Computed values

| Compound | System | Functional | Remark | Result |
|---|---|---|---|---|
| subsurface interstitial Cl under the Si-terminated NbSi2(10-12) surface | 1.0 Cl atoms/nm², most stable site 2.15 to 4.3 Å deep | BEEF-vdW on rescaled rev-vdW-DF2 geometries | the same calculation in rev-vdW-DF2 missed its lab check on pure metals; metastable, as a structure with a displaced host atom lies over 1 eV lower; reference state: a host atom moved far off its site | energy relative to Cl on the surface 7.63 eV |
| wurtzite Al0.67Sc0.33N with Si on 4.17% of the cation sites and C on 4.17% of the anion sites | stress-free, one quasi-random Al30Sc16Si2C2N46 cell, lowest unconstrained path found for polarization reversal in 48 formula units | r²SCAN+rVV10 | - | volume per cation site (at the transition state) 23.21 Å³; c/a ratio (at the transition state) 1.512; theoretical band gap (at the transition state) 2.51 eV |
| solid-state Os(CO)₄Cl₂ | molecular crystal, space group C2/c, Z = 2 in the primitive cell | rev-vdW-DF2 | this method missed its lab check on differences between like compounds; melting and decomposition are ignored; this method overstates metal-organics' vapor pressures, on average over tenfold; this functional's sublimation energies depend on the pseudopotentials | log10 of the vapor pressure in Pa (0 °C) -0.6; log10 of the vapor pressure in Pa (25 °C) 0.8; log10 of the vapor pressure in Pa (50 °C) 1.9; log10 of the vapor pressure in Pa (100 °C) 3.8; sublimation temperature at a vapor pressure of 1 Torr 328 K |
| germanium | Mg_Ge defect, at the measured lattice, charge -1, spin 1/2, about Cs symmetry, nucleus: Ge with 4 Ge at 2.44 to 2.46 Å, 6.32 Å from the atom with the most spin, mean of 2 alike | r²SCAN on HSE06 geometries | not fully relaxed; probably depends on the cell's size; sensitive to the k-mesh | net spin on the atom (in its Voronoi cell) 0.020 electrons |
| ferroelectric orthorhombic hafnium dioxide | Y_Hf-Hᵢ associate, charge +1, spin 1/2, about C1 symmetry, nucleus: Hf with 7 O at 2.05 to 2.22 Å, 2.15 Å from the atom with the most spin | r²SCAN on HSE06 geometries | the electron may be partly the host's own | net spin on the atom (in its Voronoi cell) -0.016 electrons |
| H at the Σ5 (310)[001] symmetric tilt grain boundary in bcc W | interstitial, 6.3 solute atoms per nm² | r²SCAN + Landauer transport | this method missed its lab check on pure metals' clean boundaries; the functionals differ widely on the added resistance; may not be converged | specific resistance added to the clean boundary's 0.050 fΩ m²; specific resistance 1.19 fΩ m²; mean electron reflection probability 50.8 %; Landauer conductance per area 0.4284 ×10¹⁵ S/m² |
| 4H-SiC slab with a bare (112̄0) face | C atom (bonded to 2 O and C, and to C of the surface) of intact adsorbed acetic acid, 0.93 nm⁻² coverage | r²SCAN on r²SCAN+rVV10 geometries | at best metastable, as a reacted form is lower | Bader charge of C (ground state) 1.08 e; Bader charge of C (with the core hole, counting its charge) 0.00 e; adsorbate's gain of Bader electrons with the core hole (which overstates the charge transfer) 0.67 |
| surface reaction N₂O(ads) → N₂(ads) + O(ads) on Rh(111) precovered with 1.9 ethylcyclopentadienyl groups per nm² | simulation cell of 1.57 nm² in the surface plane | optB88-vdW//rev-vdW-DF2 | the same calculation in rev-vdW-DF2 missed its lab check on clean surfaces' barriers; no saddle was found on the path | energy of the proposed path's top above the adsorbed reactant 0.00 eV; energy of the proposed path's top above the separately adsorbed products 2.26 eV; energy of the proposed path's top relative to the gas-phase reactant -0.94 eV |
| amorphous mixed oxide of indium, gallium and zinc in the atomic proportions 2:1:1 | O atom (bonded to 3 In and 1 Zn; 3.08 Å from the defect) at interstitial H (charge -1; as H on metal; nearest metals In at 1.8 Å, In at 2.7 Å, Zn at 2.8 Å, Zn at 2.9 Å and Zn at 3.5 Å) | r²SCAN | such values missed their lab check; a learned potential made the glass; usually not the lowest form at this charge | quadrupole coupling C_Q of ¹⁷O -1.41 MHz; field-gradient asymmetry η 0.61 |
| a single Au adatom on Ta(110) under 3% of biaxial tension | - | transition-state theory on r²SCAN+rVV10 | not checked against measurements; the program warned about an electronic state | rate per path of hopping in the easiest direction (25 °C) 73000 s⁻¹; rate per path of hopping in the easiest direction (100 °C) 1.8e+06 s⁻¹; rate per path of hopping in the easiest direction (250 °C) 7.1e+07 s⁻¹; rate per path of hopping in the easiest direction (400 °C) 5.4e+08 s⁻¹ |
| oxygen vacancy with an added fluorine atom near the interface of amorphous Al₂O₃ deposited on β-Ga₂O₃(2̄01) | at a depth of 1.4 Å in amorphous Al₂O₃ from interface 1 | r²SCAN | one site in one model; a lower structure may be missing; not checked against measurements | binding energy (positive if bound) relative to interstitial F 5.2 Å into the amorphous Al2O3 (Fermi level at the VBM of β-Ga2O3) 3.85 eV; binding energy (positive if bound) relative to interstitial F 5.2 Å into the amorphous Al2O3 (Fermi level at mid-gap of β-Ga2O3) 3.85 eV |
| (0001)-oriented β-Si₃N₄ with surface concentrations of 6.0 × 10¹⁴ NH₂/cm² and 6.0 × 10¹⁴ NH/cm² | Sb atom (in C4H12N2Sb; bonded to 2 N, and to N of the surface) of the adsorbed product of the step N-H* + Sb(NMe2)3 → N-Sb(NMe2)2* + HNMe2, 0.67 nm⁻² coverage | r²SCAN ΔSCF on r²SCAN+rVV10 geometries | its lab check passed, but had no case like this; its calibration, in a metal, may not carry over; the product may have lower forms; less sure, as electrons probably drifted into a level that the hole pulls down | core-level Sb 3d5/2 binding energy (from the vacuum level of the adsorbate-free surface, calibrated to one measured line) 533.53 eV |